First-principles data

clean TiN(100) surface, reaction Mn(EtCp)2 → Mn(EtCp)* + EtCp* (Mn(EtCp)2 = bis(ethylcyclopentadienyl)manganese), 1.16 nm² supercell by r2SCAN+rVV10 (remark: this method missed its lab check on barriers; a higher saddle may lie on the way; a lower path may exist; a structure isn't fully relaxed; crowded by its periodic images; the adsorbed molecule has a nearly broken bond) => activation barrier relative to the adsorbed state 0.03 eV
a-SiO2 (4.1 OH/nm²), reaction O-H* + RuCpEt(CO)2 → O-Ru(C5H5)(CO)2* + C2H6 (RuCpEt(CO)2 = dicarbonyl(cyclopentadienyl)(ethyl)ruthenium) at a full inhibitor layer of acetic acid (bound by AcOH + OH* → C2H3O2* + H2O; 3.4 per nm²), less one molecule per cell,, 1.45 nm² supercell by r2SCAN+rVV10 (remark: one patch of a glass that a learned potential made; the slab has a lower form) => atoms-in-molecules (AIM) charge of the reacting O atom at the transition state -1.56 e, atoms-in-molecules (AIM) charge of the reacting H atom at the transition state 0.37 e, atoms-in-molecules (AIM) charge of the reacting Ru atom at the transition state 0.91 e, atoms-in-molecules (AIM) charge of the reacting C atom at the transition state -0.28 e
bare Cu(111), reaction Ru(chd)(CO)3 → Ru(CO)3* + chd* (Ru(chd)(CO)3 = tricarbonyl(1,3-cyclohexadiene)ruthenium) at a full inhibitor layer of acetylacetone (enol) (bound by Hacac → C5H7O2* + ½ H2; 2.7 per nm²), 1.48 nm² cell, gas at 10 Pa by transition-state theory on optB88-vdW//r2SCAN+rVV10 (remark: not checked against measurements; a by-product's leaving isn't counted; from a constrained structure, not a true saddle; the inhibitors move aside, over an unknown barrier; the product can fall back, so it assumes a further step that takes 1 s; with estimated vibrations) => log10 of the net rate per site in s⁻¹ at 150 °C, ignoring competing reactions -5.0, log10 of the net rate per site in s⁻¹ at 250 °C, ignoring competing reactions -6.2, log10 of the net rate per site in s⁻¹ at 350 °C, ignoring competing reactions -7.2
bare Ru(0001) slab, reaction C8H10N* + H2 → PhNMe2 + H* at a full inhibitor layer of N,N-dimethylaniline (bound by PhNMe2 → C8H10N* + ½ H2; 1.9 per nm²), lateral cell area 1.57 nm², under 10 Pa of gas by transition-state theory on rev-vdW-DF2//r2SCAN+rVV10 (remark: r2SCAN+rVV10 missed its lab check on layers' densities and losses; a lower path may exist; the saddle may be that of another motion) => Ea(from adsorbed state, 250 °C) in the Arrhenius rate law 0.52 eV, log10(k/s⁻¹) from the adsorbed state at 250 °C 7.0, log10(k_−1/s⁻¹) for the reverse step at 250 °C 3.9, log10 of the reaction probability per impingement at T = 250 °C -10.5
pristine Si–Co–Si trilayer-terminated CoSi2(111), reaction HfCl4 → HfCl3* + Cl* at a full inhibitor layer of (dimethylamino)trimethylsilane (bound by SiMe3(NMe2) → SiC5H14N* + H*; 2.7 per nm²), 1.10 nm² supercell by optB88-vdW//r2SCAN+rVV10 (remark: not checked against measurements; a surface atom is drawn up, over an unknown barrier; the top may be a constrained point on the way into the layer) => transition-state energy relative to the separated reactants 1.20 eV, inhibitor-induced shift in transition-state energy (inhibited minus uninhibited surface, each at its best site) 2.03 eV
clean C54-TiSi2(001) surface, reaction MoCl5 → MoCl4* + Cl* at a full inhibitor layer of ethanol (bound by EtOH → C2H5O* + H*; 5.1 per nm²), lateral cell area 1.57 nm², under 10 Pa of gas by transition-state theory on r2SCAN+rVV10 (remark: not checked against measurements; from a constrained structure, not a true saddle; the inhibitors move aside, over an unknown barrier; the slab has a lower form; the top may be a constrained point on the way into the layer; with estimated vibrations) => log10(k_−1/s⁻¹) for the reverse step at 400 °C 3.2
bare W(110) slab, reaction [C6H5N]H* + SiH3(NSi2H6) → [C6H5N]SiH3* + disilazane at a full inhibitor layer of aniline (bound by aniline → C6H6N* + ½ H2; 2.7 per nm²), lateral cell area 1.48 nm², under 10 Pa of gas by transition-state theory on rev-vdW-DF2//r2SCAN+rVV10 (remark: not checked against measurements; from a constrained structure, not a true saddle; other bonds change too; with estimated vibrations) => log10 of the net rate per site in s⁻¹ at 150 °C, ignoring competing reactions -2.0, log10 of the net rate per site in s⁻¹ at 250 °C, ignoring competing reactions -2.5, log10 of the net rate per site in s⁻¹ at 350 °C, ignoring competing reactions -2.8
amorphous Si3N4 with 4.3 NH2 and 4.3 NH per nm², reaction N-H* + CCTBA → N-Co2(CO)6(C6H10·H)* (with further changes of bonds; CCTBA = dicobalt hexacarbonyl tert-butylacetylene), 1.16 nm² cell, gas at 10 Pa by transition-state theory on r2SCAN+rVV10 (remark: this method missed its lab check on sticking probabilities; a higher saddle may lie on the way; a lower path may exist; a lower, reacted state exists; its edge-sharing tetrahedra may be unusually reactive; one patch of a glass that a learned potential made; other bonds change too; the product can fall back, so it assumes a further step that takes 1 s; the slab has a lower form; with estimated vibrations) => log10 of the net rate per site in s⁻¹ at 150 °C, ignoring competing reactions -17.0, log10 of the net rate per site in s⁻¹ at 250 °C, ignoring competing reactions -13.9, log10 of the net rate per site in s⁻¹ at 350 °C, ignoring competing reactions -12.3, log10 of the net rate per site in s⁻¹ at 450 °C, ignoring competing reactions -12.3